compound & system & method & remark & H-O bond length of the newly formed bond in the product [Å] & S-Ti bond length of the newly formed bond in the product [Å] \\
\hline
bare rutile TiO2(110) & reaction H2S → SH* + H* (dissociative adsorption), 1.15 nm² cell & r2SCAN+rVV10 & sensitive to the slab's thickness & 0.98 & 2.36 \\